Li2TeSeO6F2 in Cm by PBEsol (remark: doubtful: it includes the strain energy of another functional's geometry) → energy of mixing from LiSeO3F and LiTeO3F in the C2/m structure 3.592 meV/atom